Calculated properties

With PBE0-D3(BJ)//ωB97X-D3(BJ), we obtain for the gas-phase DEA channel GeH2(thf) + e⁻ → H⁻ + GeH(thf) (thf: tetrahydrofuran) (remark: not checked against measurements) a thermochemical onset at 0 K of 2.31 eV. With PBE0-D3(BJ), we obtain for the gas-phase reaction WFCl5 → WFCl4 + Cl a r(W-Cl), leaving ligand, reactant geometry of 2.280 angstrom, a Σ(Wiberg-Mayer bond orders) to the leaving ligand of 0.94, a relaxed bond force constant k_relaxed for the bond that dissociates of 235 N/m, a Q_Bader(L), L = leaving ligand, reactant geometry of -0.43 e and a vertical bond dissociation energy, electronic energy only of 327 kJ/mol. Calculations on interstitial O in amorphous In-Ga-Zn-O with an In:Ga:Zn atomic ratio of 2:3:1 (at a site where it rests at charge 0 as a peroxide ion, with O bonded to Ga at 1.93 Å, In at 2.18 Å, In at 2.41 Å, and O bonded to Ga at 2.04 Å, Ga at 2.25 Å, Fermi level at the conduction band minimum, against ½O2) with DD-PBE0 (remark: a learned potential made the glass; not checked against measurements, and a related check on crystals missed; a single hole may be bound too weakly; one site in one model) yield a formation energy at charge -1 of -0.28 eV. Calculations on the water-induced splitting of the Si–N linkage of Si(NH2)2(OH)-NH2 (a molecular model of silicon nitride) in aqueous media (associative reaction in pure water with 3 more waters included explicitly, alternative to the lowest route found) with PBE0-D3(BJ)/SMD//B3LYP-D4 (remark: this method missed its lab check; ωB97M-V's Si-N barriers are far below those from measured etch rates) yield a Δ‡G at 25 °C (greatest increase from the reactants or any preceding local minimum) of 53.5 kJ/mol.